DFT results

crystal & symmetry & case & expt. & method & remark & result \\
\hline
CrO2Sn & P6_3/mmc & neutral Cr_i center, 32-atom cell & - & hybrid DFT (HSE06) & - & electronic density of states near the Fermi level (within about 0.4 eV) 0.119 states/eV per atom; spin polarisation near the Fermi level 17.86 %; cell spin magnetic moment 27.51 μB; maximum spin magnetic moment on a single atom 3.164 μB \\
M-type GdTaO4 & C2/c & Bi substituting for Ta, 1 in 4 & - & HSEsol & - & computed largest energy gap near the Fermi level 3.802 eV; computed energy gap between occupied and unoccupied states 3.802 eV; cell spin magnetic moment 28 μB; maximum spin magnetic moment on a single atom 6.937 μB \\
CoNi3Pt3 & R3m & - & - & DFT (LDA) & doubtful: it includes the strain energy of another functional's geometry & ΔH_f 0.05 eV/atom \\
W & Pm-3n & - & density 19 g/cm³ (β (A15)), a = 5.03 Å (beta-W type (A15)) & DFT (r2SCAN) & - & crystal density 18.85 g/cc; avg. NN distance r_NN 2.605 Å; a 5.060 Å; average distance d_avg from W to the 12 nearest atoms 2.893 Å \\